According to PBEsol, the (010) surface of Ti2HfMoC4 (C2/m) (7.7 Å film) has a density of states N(E) averaged over approximately E_F ± 0.2 eV of 0.380 states/eV per atom. At the HSE06 level, a slab model of the (0001) surface of rhodium metal (Rh) (about 13 Å thick) shows a calculated band gap of 0.00 eV. At the r2SCAN level, the (110) face of Y2CoZn intermetallic (Fm-3m) (9.6 Å film) shows a work function Φ of 3.26 eV. According to HSE06, neutral Nb on the Ta site in TiTaNbIr intermetallic (F-43m) (32-atom cell, from the pure elements) (remark: doubtful: it includes the strain energy of another functional's geometry) has an E_form of 0.13 eV. According to GFN1-xTB (tight binding), Si3Ge2C (Cmc21) has a transverse wave speed c_T in a polycrystalline solid of 3.895 km s⁻¹ and a Θ_D (elastic) of 492.3 K. At the PBEsol level, a substitutional Cd impurity at the In site (site 1 of 2) in Ag2In intermetallic (P-62m) (1 in 9) (remark: doubtful: the k-mesh, or the interpolation on it, may be too coarse) shows a substitutional energy of -0.27 eV. According to PBEsol, a neutral Ta monovacancy in TaRu3 intermetallic (P6_3/mmc) (24-atom cell, Ru-rich) has an E_form of 3.30 eV. According to PET-OMat-S (machine-learned potential), Rh2NiInB (P4/mmm) has an arithmetic mean of the Voigt and Reuss shear moduli of 76.94 GPa, an isotropic Young's modulus in the Voigt–Reuss–Hill (VRH) scheme of 202.0 GPa, an elastic stiffness c11 of 344.4 GPa, an elastic stiffness c12 of 111.3 GPa, an elastic stiffness c13 of 102.0 GPa and an elastic stiffness c33 of 303.0 GPa.